Relaxed structures from a DFT study of In on Sn's site next to Nb on Sn's site in SnO2 (P42/mnm)

They can include metastable forms and reference structures, such as a clean host or a free molecule. Learned potentials proposed many of the starting structures, and made any amorphous part.

A periodic cell (InNbO80Sn38, charge +1, net moment 1 μB), relaxed in HSE06:
120
Lattice="9.5091 -4.7546 -6.3757 -4.7546 -9.5091 6.3757 -9.5091 4.7546 -6.3757" pbc="T T T"
O 0.929 -0.927 -10.992
O 1.482 -3.325 -9.562
O -1.418 -1.44 -9.564
Nb 0.01 -0.014 -9.603
O -3.342 1.483 -9.557
O -3.842 -5.674 -7.974
O -0.903 -3.83 -7.977
O 3.846 -3.83 -7.963
Sn -2.367 -2.403 -7.971
Sn 2.39 -2.385 -7.973
O -3.796 -0.939 -7.982
O 0.906 -0.907 -8.03
O -5.636 0.857 -7.961
O -3.275 -8.048 -6.372
O -1.45 -6.19 -6.373
O 3.305 -6.206 -6.372
Sn -4.756 -4.76 -6.373
Sn 0.014 -4.753 -6.375
Sn 4.76 -4.753 -6.373
O -3.288 -3.309 -6.37
O 1.45 -3.279 -6.378
O 6.238 -3.312 -6.363
O -6.19 -1.471 -6.376
O -1.443 -1.461 -6.387
Sn -4.708 -0.05 -6.367
Sn -0.003 -0.001 -6.405
O -8.068 1.487 -6.385
O -3.304 1.451 -6.391
O -0.938 -8.586 -4.774
O 3.833 -8.587 -4.786
Sn 7.137 -7.156 -4.791
Sn -7.179 -7.085 -4.765
Sn -2.373 -7.121 -4.788
Sn 2.379 -7.132 -4.783
O -3.844 -5.688 -4.771
O 0.931 -5.67 -4.776
O 5.703 -5.68 -4.788
O -5.677 -3.834 -4.786
O -0.903 -3.832 -4.777
O 3.834 -3.829 -4.777
Sn -7.129 -2.378 -4.783
Sn -2.356 -2.393 -4.778
Sn 2.368 -2.363 -4.779
O -8.58 -0.919 -4.791
O -3.798 -0.931 -4.764
O 0.901 -0.9 -4.791
O -5.662 0.903 -4.803
Sn -7.11 2.355 -4.776
O -5.72 -8.549 -4.567
O -1.433 -10.983 -3.188
Sn -0.002 -9.502 -3.187
Sn 4.744 -9.507 -3.191
O -3.33 -8.084 -3.186
O 1.453 -8.05 -3.187
O 6.221 -8.059 -3.193
O -6.253 -6.164 -3.179
O -1.464 -6.215 -3.187
O 3.311 -6.22 -3.188
Sn 0.003 -4.762 -3.184
Sn 4.778 -4.783 -3.203
Sn -9.518 -4.734 -3.181
Sn -4.762 -4.745 -3.187
O -8.056 -3.291 -3.187
O -3.287 -3.302 -3.187
O 1.461 -3.293 -3.172
O -10.973 -1.456 -3.189
O -6.205 -1.454 -3.191
O -1.416 -1.468 -3.173
Sn -9.497 -0.016 -3.189
Sn -4.752 0 -3.186
O -3.32 1.472 -3.204
O -5.666 -8.604 -1.653
O 0.955 -0.954 -1.671
Sn 2.361 -11.872 -1.605
O 0.911 -10.42 -1.584
O -0.943 -8.584 -1.604
O 3.832 -8.594 -1.59
Sn -7.146 -7.125 -1.601
Sn -2.385 -7.122 -1.594
Sn 2.382 -7.136 -1.593
O -8.618 -5.675 -1.588
O -3.85 -5.691 -1.602
O 0.935 -5.668 -1.59
O -10.449 -3.822 -1.595
O -5.668 -3.821 -1.593
O -0.919 -3.837 -1.596
Sn 2.479 -2.479 -1.593
Sn -11.891 -2.357 -1.585
Sn -7.124 -2.373 -1.593
Sn -2.386 -2.385 -1.585
O -8.58 -0.923 -1.591
O -3.825 -0.918 -1.594
In 4.648 -14.158 0.037
O 3.312 -10.994 0.011
O -1.478 -10.946 -0.003
Sn -0.022 -9.485 -0.004
O -3.309 -8.06 -0.012
O 1.447 -8.047 -0.001
O -11.003 -6.192 -0.01
O -6.228 -6.202 -0.016
O -1.464 -6.211 0.001
Sn -4.764 -4.761 -0.002
Sn -0.005 -4.757 -0.001
Sn -9.525 -4.731 -0.004
O -8.058 -3.291 -0.001
O -3.301 -3.324 0.001
O -1.446 -1.495 0.003
O -5.714 -8.556 1.521
O 0.887 -10.41 1.589
O -0.941 -8.582 1.598
Sn -7.168 -7.103 1.578
Sn -2.388 -7.132 1.595
O -8.615 -5.664 1.58
O -3.849 -5.693 1.596
O -0.906 -3.835 1.602
Sn -4.839 -9.426 3.106
O -1.466 -10.96 3.206
O -3.301 -8.079 3.201
O -6.235 -6.192 3.17
O -5.71 -8.56 4.694

A periodic cell (InNbO80Sn38), relaxed in HSE06:
120
Lattice="9.5091 -4.7546 -6.3757 -4.7546 -9.5091 6.3757 -9.5091 4.7546 -6.3757" pbc="T T T"
O 0.941 -0.94 -10.974
O 1.481 -3.329 -9.557
O -1.429 -1.429 -9.559
Nb 0 0 -9.615
O -3.331 1.48 -9.558
O -3.836 -5.67 -7.972
O -0.91 -3.816 -7.976
O 3.842 -3.836 -7.962
Sn -2.379 -2.381 -7.968
Sn 2.384 -2.382 -7.973
O -3.825 -0.918 -7.981
O 0.906 -0.904 -8.022
O -5.686 0.921 -7.959
O -3.272 -8.023 -6.351
O -1.444 -6.189 -6.38
O 3.303 -6.211 -6.374
Sn -4.753 -4.761 -6.372
Sn 4.765 -4.76 -6.372
Sn 0.005 -4.748 -6.377
O -3.295 -3.301 -6.374
O 1.452 -3.287 -6.383
O 6.231 -3.31 -6.361
O -6.206 -1.459 -6.376
O -1.453 -1.452 -6.387
Sn -4.746 -0.01 -6.38
Sn 0 0.001 -6.383
O -3.291 1.446 -6.385
O -8.067 1.476 -6.362
O -0.922 -8.588 -4.766
O 3.833 -8.584 -4.783
Sn -7.159 -7.103 -4.771
Sn -2.363 -7.117 -4.786
Sn 2.377 -7.131 -4.782
Sn 7.117 -7.146 -4.786
O -3.834 -5.676 -4.769
O 0.921 -5.679 -4.782
O 5.676 -5.675 -4.765
O -5.678 -3.832 -4.785
O -0.918 -3.832 -4.781
O 3.833 -3.831 -4.793
Sn -7.132 -2.377 -4.782
Sn -2.374 -2.38 -4.778
Sn 2.378 -2.372 -4.785
O -8.586 -0.921 -4.785
O -3.828 -0.927 -4.784
O 0.922 -0.921 -4.801
O -5.666 0.904 -4.788
Sn -7.105 2.35 -4.771
O -5.696 -8.568 -4.598
O -1.424 -10.989 -3.182
Sn 0.016 -9.52 -3.187
Sn 4.746 -9.51 -3.188
O -3.326 -8.079 -3.184
O 1.458 -8.054 -3.186
O 6.213 -8.051 -3.185
O -6.236 -6.179 -3.182
O -1.459 -6.212 -3.185
O 3.296 -6.208 -3.186
Sn 0.008 -4.753 -3.188
Sn -9.516 -4.747 -3.185
Sn -4.758 -4.745 -3.185
Sn 4.738 -4.743 -3.187
O -8.057 -3.295 -3.187
O -3.299 -3.3 -3.181
O 1.476 -3.321 -3.2
O -10.965 -1.454 -3.181
O -6.207 -1.458 -3.187
O -1.46 -1.463 -3.194
Sn -9.506 -0.009 -3.185
Sn -4.748 -0.006 -3.185
Sn 0 0 -3.195
O -3.322 1.47 -3.199
O 0.946 -0.945 -1.671
Sn 2.385 -11.895 -1.6
O 0.931 -10.429 -1.583
O -5.66 -8.604 -1.646
O -0.93 -8.59 -1.605
O 3.833 -8.587 -1.589
Sn -7.139 -7.126 -1.598
Sn -2.376 -7.127 -1.593
Sn 2.377 -7.131 -1.592
O -8.597 -5.672 -1.586
O -3.845 -5.692 -1.6
O 0.921 -5.675 -1.588
O -10.434 -3.829 -1.592
O -5.681 -3.833 -1.591
O -0.919 -3.838 -1.596
Sn -11.896 -2.379 -1.586
Sn -7.132 -2.377 -1.591
Sn -2.369 -2.374 -1.586
Sn 2.369 -2.367 -1.6
O -8.583 -0.92 -1.591
O -3.83 -0.924 -1.592
O -1.464 -10.954 -0.01
O 3.312 -10.984 0.014
Sn -0.009 -9.498 -0.005
O -3.302 -8.056 -0.011
O 1.451 -8.049 -0.001
O -10.986 -6.198 0.015
O -6.207 -6.221 -0.008
O -1.46 -6.207 0.002
Sn -4.76 -4.76 -0.001
Sn -9.52 -4.748 0.003
Sn -0.002 -4.747 0.004
O -8.058 -3.297 0.002
O -3.311 -3.319 -0.004
O -1.483 -1.485 0.025
In 0 0.001 -0.029
O 0.912 -10.412 1.588
O -5.677 -8.587 1.575
O -0.927 -8.581 1.591
Sn -7.133 -7.136 1.591
Sn -2.381 -7.128 1.598
O -8.588 -5.677 1.583
O -3.837 -5.676 1.595
O -0.921 -3.832 1.607
O -1.433 -10.978 3.176
O -3.295 -8.046 3.181
O -6.231 -6.187 3.175
O -5.701 -8.563 4.705

A periodic cell (InNbO80Sn38, charge +1, net moment 1 μB), relaxed in DD-r2SCAN (24.3% exact exchange):
120
Lattice="9.4416 -4.7208 -6.343 -4.7208 -9.4416 6.343 -9.4416 4.7208 -6.343" pbc="T T T"
O 0.925 -0.923 -10.946
O 1.47 -3.303 -9.512
O -1.407 -1.434 -9.513
Nb 0.012 -0.016 -9.549
O -3.318 1.468 -9.507
O 0.906 -0.907 -7.981
O -3.812 -5.637 -7.932
O -0.896 -3.804 -7.935
O 3.819 -3.803 -7.92
Sn -2.35 -2.391 -7.927
Sn 2.376 -2.372 -7.93
O -3.765 -0.937 -7.939
O -5.594 0.848 -7.919
O -1.429 -1.452 -6.352
Sn -0.001 -0.003 -6.368
O -3.281 1.437 -6.357
O -8.01 1.472 -6.353
O -3.251 -7.993 -6.339
O 3.285 -6.163 -6.338
O -1.435 -6.145 -6.34
Sn -4.721 -4.729 -6.338
Sn 0.017 -4.721 -6.341
Sn 4.729 -4.722 -6.339
O -3.265 -3.291 -6.334
O 1.441 -3.26 -6.343
O 6.194 -3.293 -6.329
O -6.142 -1.462 -6.341
Sn -4.672 -0.053 -6.332
O 3.805 -8.526 -4.76
Sn -2.354 -7.071 -4.763
Sn 2.364 -7.083 -4.757
Sn 7.087 -7.109 -4.766
O 0.929 -5.634 -4.75
O 5.666 -5.644 -4.762
O -5.638 -3.808 -4.76
O -0.895 -3.804 -4.751
O 3.807 -3.802 -4.751
Sn -7.077 -2.363 -4.757
Sn -2.337 -2.378 -4.751
Sn 2.354 -2.349 -4.752
O -8.514 -0.916 -4.766
O 0.899 -0.898 -4.763
O -5.623 0.897 -4.777
Sn -7.059 2.338 -4.751
O -0.931 -8.524 -4.748
Sn -7.127 -7.037 -4.739
O -3.814 -5.652 -4.745
O -3.767 -0.928 -4.738
O -5.682 -8.487 -4.546
O -1.422 -10.903 -3.17
Sn -0.001 -9.436 -3.17
Sn 4.711 -9.442 -3.174
O -3.302 -8.027 -3.167
O 1.442 -7.997 -3.169
O 6.176 -8.007 -3.176
O -1.449 -6.169 -3.17
O 3.292 -6.177 -3.171
O -6.206 -6.121 -3.161
Sn 4.747 -4.753 -3.185
Sn -9.449 -4.703 -3.164
Sn -4.727 -4.714 -3.169
Sn 0.006 -4.73 -3.166
O -7.999 -3.271 -3.169
O -3.264 -3.284 -3.17
O 1.451 -3.273 -3.153
O -1.401 -1.459 -3.155
O -10.891 -1.446 -3.172
O -6.157 -1.444 -3.174
Sn -9.427 -0.018 -3.171
Sn -4.717 -0.003 -3.169
O -3.297 1.458 -3.187
O 0.952 -0.951 -1.659
Sn 2.344 -11.789 -1.595
O 0.907 -10.35 -1.575
O -5.628 -8.541 -1.637
O -0.937 -8.523 -1.594
O 3.804 -8.534 -1.58
Sn -7.095 -7.075 -1.591
Sn -2.364 -7.071 -1.584
Sn 2.366 -7.087 -1.584
O -3.82 -5.654 -1.592
O -8.554 -5.638 -1.578
O 0.932 -5.631 -1.58
O -10.375 -3.795 -1.586
O -5.628 -3.794 -1.583
O -0.912 -3.809 -1.587
Sn 2.466 -2.465 -1.583
Sn -7.071 -2.359 -1.583
Sn -2.368 -2.371 -1.576
Sn -11.805 -2.341 -1.576
O -8.514 -0.919 -1.582
O -3.794 -0.916 -1.585
In 4.614 -14.057 0.039
O -1.463 -10.869 -0.001
O 3.291 -10.916 0.012
Sn -0.021 -9.42 -0.003
O -3.285 -8.006 -0.011
O 1.436 -7.993 0
O -6.182 -6.158 -0.014
O -1.449 -6.166 0.004
O -10.92 -6.148 -0.01
Sn -9.457 -4.699 -0.003
Sn -4.729 -4.73 -0.001
Sn -0.002 -4.724 0.001
O -8.002 -3.271 0
O -3.278 -3.305 0.001
O -1.433 -1.486 0.003
O -5.674 -8.495 1.513
O 0.884 -10.34 1.582
O -0.935 -8.522 1.591
Sn -7.117 -7.054 1.571
Sn -2.37 -7.083 1.589
O -3.819 -5.657 1.589
O -8.551 -5.627 1.574
O -0.899 -3.808 1.596
Sn -4.805 -9.359 3.09
O -1.452 -10.883 3.191
O -3.278 -8.026 3.186
O -6.188 -6.148 3.155
O -5.67 -8.499 4.669

A periodic cell (InNbO80Sn38), relaxed in DD-r2SCAN (24.3% exact exchange):
120
Lattice="9.4416 -4.7208 -6.343 -4.7208 -9.4416 6.343 -9.4416 4.7208 -6.343" pbc="T T T"
O 0.937 -0.936 -10.925
Nb 0 0 -9.562
O 1.468 -3.306 -9.506
O -1.42 -1.421 -9.508
O -3.308 1.466 -9.507
O 0.904 -0.902 -7.974
O -3.807 -5.632 -7.929
O -0.905 -3.788 -7.934
O 3.813 -3.809 -7.92
Sn -2.364 -2.367 -7.925
Sn 2.369 -2.367 -7.93
O -3.796 -0.915 -7.938
O -5.646 0.916 -7.916
O -1.441 -1.44 -6.352
O -3.27 1.434 -6.351
O -3.249 -7.967 -6.317
O 3.282 -6.166 -6.339
O -1.431 -6.143 -6.347
Sn -4.72 -4.729 -6.338
Sn 0.006 -4.714 -6.343
Sn 4.732 -4.728 -6.338
O -3.274 -3.281 -6.338
O 1.441 -3.266 -6.349
O 6.184 -3.289 -6.327
O -6.159 -1.448 -6.342
Sn -4.712 -0.011 -6.346
Sn 0 0 -6.346
O -8.01 1.463 -6.328
O 3.804 -8.522 -4.757
Sn -2.344 -7.065 -4.761
Sn 2.36 -7.081 -4.756
Sn 7.065 -7.097 -4.761
O 0.917 -5.641 -4.756
O -5.64 -3.804 -4.759
O -0.912 -3.803 -4.755
O 3.805 -3.803 -4.767
Sn -7.081 -2.36 -4.756
Sn -2.357 -2.364 -4.752
Sn 2.363 -2.356 -4.759
O -8.522 -0.917 -4.759
O -3.799 -0.923 -4.758
O 0.918 -0.917 -4.774
O -5.628 0.899 -4.761
O -0.917 -8.524 -4.739
Sn -7.107 -7.055 -4.746
O -3.805 -5.637 -4.742
O 5.638 -5.638 -4.739
Sn -7.055 2.334 -4.746
O -5.657 -8.506 -4.582
O -1.413 -10.908 -3.164
Sn 0.016 -9.452 -3.169
Sn 4.712 -9.443 -3.17
O -3.3 -8.02 -3.165
O 1.446 -7.999 -3.168
O 6.167 -7.998 -3.167
O -1.446 -6.165 -3.167
O 3.275 -6.163 -3.168
O -6.189 -6.136 -3.164
Sn -9.448 -4.713 -3.167
Sn -4.725 -4.712 -3.167
Sn 0.009 -4.72 -3.17
Sn 4.705 -4.71 -3.169
O -8.001 -3.274 -3.169
O -3.277 -3.279 -3.163
O 1.466 -3.301 -3.182
O -1.447 -1.451 -3.177
O -10.885 -1.442 -3.163
O -6.161 -1.447 -3.17
Sn -9.438 -0.009 -3.167
Sn -4.714 -0.007 -3.167
Sn 0 0 -3.177
O -3.302 1.458 -3.181
O 0.942 -0.941 -1.663
Sn 2.366 -11.81 -1.591
O 0.925 -10.357 -1.573
O -5.624 -8.539 -1.631
O -0.925 -8.527 -1.595
O 3.804 -8.525 -1.579
Sn -7.09 -7.075 -1.587
Sn -2.357 -7.075 -1.582
Sn 2.361 -7.081 -1.582
O -3.815 -5.654 -1.59
O -8.534 -5.633 -1.577
O 0.917 -5.637 -1.578
O -10.361 -3.8 -1.583
O -5.643 -3.805 -1.581
O -0.914 -3.81 -1.586
Sn -11.811 -2.363 -1.577
Sn -7.081 -2.36 -1.582
Sn -2.351 -2.358 -1.577
Sn 2.355 -2.352 -1.591
O -8.519 -0.915 -1.581
O -3.801 -0.92 -1.583
O -1.451 -10.875 -0.008
O 3.289 -10.904 0.015
Sn -0.008 -9.431 -0.003
O -3.28 -8.001 -0.009
O 1.439 -7.994 0.001
O -10.905 -6.153 0.016
O -6.162 -6.175 -0.006
O -1.446 -6.16 0.004
Sn -9.453 -4.714 0.005
Sn -4.727 -4.728 0
Sn -0.001 -4.713 0.005
O -8.002 -3.275 0.004
O -3.289 -3.298 -0.004
O -1.472 -1.475 0.026
In 0 0 -0.028
O 0.908 -10.341 1.582
O -5.639 -8.524 1.569
O -0.922 -8.519 1.585
Sn -7.083 -7.085 1.584
Sn -2.364 -7.077 1.591
O -8.526 -5.639 1.576
O -3.809 -5.639 1.588
O -0.916 -3.804 1.601
O -1.419 -10.9 3.162
O -3.274 -7.991 3.166
O -6.186 -6.141 3.161
O -5.662 -8.5 4.68

A periodic cell (InNbO80Sn38, charge +1, net moment 1 μB), relaxed in HSEsol:
120
Lattice="9.4363 -4.7181 -6.3447 -4.7181 -9.4363 6.3447 -9.4363 4.7181 -6.3447" pbc="T T T"
O 0.925 -0.924 -10.944
Nb 0.011 -0.015 -9.553
O 1.471 -3.302 -9.515
O -1.406 -1.432 -9.516
O -3.316 1.47 -9.51
O 0.903 -0.904 -7.989
O -3.81 -5.633 -7.934
O -0.895 -3.802 -7.937
O 3.817 -3.801 -7.923
Sn -2.349 -2.388 -7.93
Sn 2.373 -2.369 -7.934
O -3.765 -0.933 -7.942
O -5.593 0.851 -7.921
O -1.429 -1.451 -6.355
Sn -0.001 -0.004 -6.371
O -3.276 1.436 -6.359
O -8.008 1.474 -6.353
O -3.248 -7.991 -6.339
O 3.282 -6.159 -6.34
O -1.436 -6.143 -6.341
Sn -4.718 -4.726 -6.34
Sn 0.016 -4.719 -6.343
Sn 4.726 -4.719 -6.34
O -3.262 -3.287 -6.337
O 1.439 -3.256 -6.346
O 6.191 -3.29 -6.331
O -6.14 -1.461 -6.344
Sn -4.67 -0.051 -6.335
O 3.804 -8.523 -4.761
Sn -2.353 -7.069 -4.763
Sn 2.363 -7.079 -4.758
Sn 7.083 -7.103 -4.766
O 0.927 -5.629 -4.751
O 5.662 -5.638 -4.763
O -5.633 -3.806 -4.761
O -0.895 -3.803 -4.753
O 3.805 -3.8 -4.753
Sn -7.073 -2.362 -4.759
Sn -2.336 -2.376 -4.753
Sn 2.352 -2.347 -4.755
O -8.511 -0.914 -4.767
O 0.898 -0.897 -4.766
O -5.618 0.896 -4.779
Sn -7.055 2.336 -4.752
O -0.929 -8.522 -4.749
Sn -7.122 -7.034 -4.742
O -3.813 -5.648 -4.747
O -3.766 -0.926 -4.739
O -5.677 -8.484 -4.547
O -1.42 -10.9 -3.171
Sn 0.001 -9.433 -3.171
Sn 4.709 -9.437 -3.174
O -3.302 -8.023 -3.169
O 1.443 -7.991 -3.17
O 6.173 -8.001 -3.176
O -1.449 -6.167 -3.171
O 3.288 -6.174 -3.172
O -6.204 -6.118 -3.162
Sn -9.443 -4.7 -3.164
Sn -4.724 -4.711 -3.17
Sn 0.005 -4.727 -3.167
Sn 4.742 -4.747 -3.186
O -7.993 -3.268 -3.17
O -3.262 -3.28 -3.17
O 1.449 -3.269 -3.155
O -1.401 -1.461 -3.155
O -10.886 -1.446 -3.172
O -6.155 -1.444 -3.175
Sn -9.422 -0.018 -3.172
Sn -4.715 -0.002 -3.169
O -3.293 1.458 -3.187
O 0.949 -0.949 -1.661
Sn 2.345 -11.784 -1.595
O 0.907 -10.344 -1.575
O -5.623 -8.539 -1.643
O -0.936 -8.52 -1.596
O 3.803 -8.529 -1.581
Sn -7.09 -7.072 -1.592
Sn -2.364 -7.069 -1.585
Sn 2.365 -7.083 -1.584
O -3.819 -5.65 -1.593
O -8.55 -5.635 -1.579
O 0.931 -5.626 -1.58
O -10.366 -3.792 -1.586
O -5.623 -3.792 -1.583
O -0.913 -3.81 -1.587
Sn 2.457 -2.457 -1.584
Sn -7.067 -2.357 -1.583
Sn -2.366 -2.369 -1.575
Sn -11.798 -2.341 -1.576
O -8.512 -0.919 -1.582
O -3.793 -0.914 -1.585
In 4.618 -14.056 0.038
O -1.464 -10.862 -0.002
O 3.289 -10.911 0.012
Sn -0.021 -9.414 -0.003
O -3.283 -8.001 -0.011
O 1.436 -7.987 0
O -6.177 -6.157 -0.015
O -1.45 -6.164 0.003
O -10.917 -6.143 -0.009
Sn -9.451 -4.696 -0.002
Sn -4.726 -4.728 -0.001
Sn -0.003 -4.721 0.001
O -7.995 -3.268 0
O -3.275 -3.302 0.003
O -1.43 -1.486 0.005
O -5.668 -8.493 1.517
O 0.882 -10.333 1.583
O -0.933 -8.518 1.592
Sn -7.11 -7.052 1.572
Sn -2.368 -7.08 1.589
O -3.817 -5.653 1.59
O -8.546 -5.624 1.574
O -0.898 -3.806 1.597
Sn -4.798 -9.358 3.096
O -1.454 -10.875 3.191
O -3.273 -8.022 3.188
O -6.185 -6.146 3.157
O -5.664 -8.497 4.676

A periodic cell (InNbO80Sn38), relaxed in HSEsol:
120
Lattice="9.4363 -4.7181 -6.3447 -4.7181 -9.4363 6.3447 -9.4363 4.7181 -6.3447" pbc="T T T"
O 0.936 -0.935 -10.923
Nb 0 0 -9.565
O 1.469 -3.305 -9.51
O -1.418 -1.419 -9.511
O -3.306 1.468 -9.51
O 0.9 -0.899 -7.981
O -3.806 -5.628 -7.931
O -0.903 -3.786 -7.936
O 3.812 -3.807 -7.922
Sn -2.362 -2.365 -7.928
Sn 2.366 -2.364 -7.933
O -3.794 -0.912 -7.941
O -5.642 0.914 -7.918
O 1.44 -3.263 -6.351
O -1.44 -1.44 -6.354
O -3.265 1.433 -6.353
O -3.249 -7.964 -6.317
O 3.279 -6.163 -6.341
O -1.433 -6.142 -6.348
Sn -4.717 -4.725 -6.339
Sn 0.005 -4.712 -6.345
Sn 4.729 -4.724 -6.34
O -3.271 -3.278 -6.341
O 6.181 -3.285 -6.329
O -6.157 -1.448 -6.344
Sn -4.709 -0.011 -6.348
Sn 0 0 -6.35
O -8.004 1.462 -6.33
O 3.804 -8.518 -4.758
Sn -2.344 -7.062 -4.761
Sn 2.359 -7.077 -4.757
Sn 7.062 -7.092 -4.761
O 0.915 -5.637 -4.758
O -5.635 -3.802 -4.76
O -0.911 -3.802 -4.756
O 3.803 -3.801 -4.768
Sn -7.077 -2.359 -4.757
Sn -2.355 -2.363 -4.753
Sn 2.361 -2.354 -4.76
O -8.519 -0.916 -4.76
O -3.797 -0.921 -4.759
O 0.916 -0.915 -4.775
O -5.623 0.897 -4.763
O -0.916 -8.521 -4.74
Sn -7.103 -7.05 -4.747
O -3.804 -5.634 -4.743
O 5.634 -5.633 -4.74
Sn -7.051 2.332 -4.747
O -5.654 -8.501 -4.579
O -1.412 -10.904 -3.165
Sn 0.016 -9.448 -3.17
Sn 4.71 -9.437 -3.171
O -3.3 -8.017 -3.166
O 1.447 -7.994 -3.169
O 6.164 -7.992 -3.168
O -1.446 -6.162 -3.168
O 3.272 -6.16 -3.169
O -6.187 -6.131 -3.165
Sn -9.443 -4.711 -3.168
Sn -4.722 -4.708 -3.168
Sn 0.008 -4.717 -3.171
Sn 4.702 -4.707 -3.17
O -7.996 -3.271 -3.17
O -3.274 -3.275 -3.163
O 1.466 -3.298 -3.183
O -1.447 -1.451 -3.177
O -10.88 -1.443 -3.164
O -6.158 -1.447 -3.17
Sn -9.433 -0.01 -3.168
Sn -4.711 -0.007 -3.168
Sn 0 0 -3.177
O -3.298 1.458 -3.182
O 0.939 -0.939 -1.659
Sn 2.366 -11.804 -1.591
O 0.924 -10.351 -1.573
O -5.618 -8.537 -1.637
O -0.924 -8.524 -1.596
O 3.803 -8.521 -1.579
Sn -7.084 -7.072 -1.589
Sn -2.356 -7.072 -1.583
Sn 2.359 -7.077 -1.583
O -3.815 -5.65 -1.591
O -8.53 -5.629 -1.577
O 0.915 -5.634 -1.579
O -10.355 -3.8 -1.583
O -5.639 -3.804 -1.581
O -0.912 -3.808 -1.587
Sn -11.806 -2.363 -1.576
Sn -7.077 -2.359 -1.582
Sn -2.348 -2.355 -1.576
Sn 2.352 -2.35 -1.591
O -8.516 -0.914 -1.581
O -3.799 -0.918 -1.583
O -1.452 -10.869 -0.009
O 3.287 -10.899 0.015
Sn -0.009 -9.425 -0.003
O -3.278 -7.996 -0.01
O 1.439 -7.988 0.001
O -10.9 -6.151 0.016
O -6.158 -6.174 -0.006
O -1.447 -6.159 0.004
Sn -9.447 -4.712 0.005
Sn -4.723 -4.724 0
Sn -0.001 -4.711 0.005
O -7.997 -3.273 0.004
O -3.285 -3.294 -0.003
O -1.469 -1.472 0.028
In 0 0 -0.025
O 0.905 -10.333 1.582
O -5.634 -8.521 1.57
O -0.921 -8.515 1.585
Sn -7.079 -7.082 1.584
Sn -2.362 -7.074 1.592
O -8.521 -5.635 1.577
O -3.807 -5.634 1.589
O -0.914 -3.803 1.601
O -1.42 -10.895 3.163
O -3.271 -7.986 3.167
O -6.184 -6.138 3.162
O -5.657 -8.497 4.686
